Computed values

## tetragonal UBeO4 in I4_1/amd, No. 141
DD-r²SCANH with spin-orbit coupling results
DD-r²SCANH direct–fundamental gap difference E_g,dir − E_g: 0.00 eV

## orthorhombic RbBr3 in Cmcm, No. 63
DD-r²SCANH with spin-orbit coupling results
DD-r²SCANH direct–fundamental gap difference E_g,dir − E_g: 0.03 eV

## Na2ZnSnS4 in I-4
DD-r²SCANH with spin-orbit coupling results
DD-r²SCANH direct–fundamental gap difference E_g,dir − E_g: 0.00 eV

## hexagonal Zn3YN3 in P6_3/mmc, No. 194
DD-r²SCANH with spin-orbit coupling results
DD-r²SCANH direct–fundamental gap difference E_g,dir − E_g: 0.00 eV

## NaBaP in P-62m
DD-r²SCANH with spin-orbit coupling results
DD-r²SCANH direct–fundamental gap difference E_g,dir − E_g: 0.00 eV

## orthorhombic CaZrO3 in Pnma
DD-r²SCANH with spin-orbit coupling results
DD-r²SCANH direct–fundamental gap difference E_g,dir − E_g: 0.00 eV

## rhombohedral TaInO3 in R-3, No. 148
DD-r²SCANH with spin-orbit coupling results
DD-r²SCANH direct–fundamental gap difference E_g,dir − E_g: 0.85 eV

## monoclinic Ga2Mg2O5 in C2/m, No. 12
DD-r²SCANH with spin-orbit coupling results
DD-r²SCANH direct–fundamental gap difference E_g,dir − E_g: 0.00 eV

## tetragonal PbAgOBr in P4/nmm, No. 129
DD-r²SCANH with spin-orbit coupling results
DD-r²SCANH direct–fundamental gap difference E_g,dir − E_g: 0.37 eV

## Mg2PCl in I-42d
DD-r²SCANH results
DD-r²SCANH direct–fundamental gap difference E_g,dir − E_g: 0.26 eV

## KCuS in Pnma
DD-r²SCANH with spin-orbit coupling results
DD-r²SCANH direct–fundamental gap difference E_g,dir − E_g: 0.00 eV

## orthorhombic NbSr2O3N in Immm, No. 71
DD-r²SCANH with spin-orbit coupling results
DD-r²SCANH direct–fundamental gap difference E_g,dir − E_g: 0.00 eV

## HgAs2O6 in P63/mcm
DD-r²SCANH with spin-orbit coupling results
DD-r²SCANH direct–fundamental gap difference E_g,dir − E_g: 0.00 eV

## trigonal Cu3KS2 in P-3m1, No. 164
DD-r²SCANH with spin-orbit coupling results
DD-r²SCANH direct–fundamental gap difference E_g,dir − E_g: 0.35 eV

## trigonal Bi2AgRbO4 in P-3m1, No. 164
DD-r²SCANH with spin-orbit coupling results
DD-r²SCANH direct–fundamental gap difference E_g,dir − E_g: 1.48 eV

## clinopyroxene MgGeO3
DD-r²SCANH with spin-orbit coupling results
DD-r²SCANH direct–fundamental gap difference E_g,dir − E_g: 0.13 eV

## trigonal HfRb2F6 in P-3m1, No. 164
DD-r²SCANH with spin-orbit coupling results
DD-r²SCANH direct–fundamental gap difference E_g,dir − E_g: 0.00 eV

## monoclinic Nb3NaO8 in Cm, No. 8
DD-r²SCANH with spin-orbit coupling results
DD-r²SCANH direct–fundamental gap difference E_g,dir − E_g: 1.02 eV

## orthorhombic ScLaS3 in Cmcm, No. 63
DD-r²SCANH with spin-orbit coupling results
DD-r²SCANH direct–fundamental gap difference E_g,dir − E_g: 0.58 eV

## cubic WRb2O4 in Fd-3m, No. 227
DD-r²SCANH with spin-orbit coupling results
DD-r²SCANH direct–fundamental gap difference E_g,dir − E_g: 0.18 eV

## CsAg2PS4 in C2
DD-r²SCANH with spin-orbit coupling results
DD-r²SCANH direct–fundamental gap difference E_g,dir − E_g: 0.09 eV

## Na2Li3AuO4 in C2/m
DD-r²SCANH with spin-orbit coupling results
DD-r²SCANH direct–fundamental gap difference E_g,dir − E_g: 0.00 eV

## rhombohedral LuScB2O6 in R-3, No. 148
DD-r²SCANH with spin-orbit coupling results
DD-r²SCANH direct–fundamental gap difference E_g,dir − E_g: 0.00 eV

## tetragonal TiK2Cl6 in I4/m, No. 87
DD-r²SCANH results
DD-r²SCANH direct–fundamental gap difference E_g,dir − E_g: 0.01 eV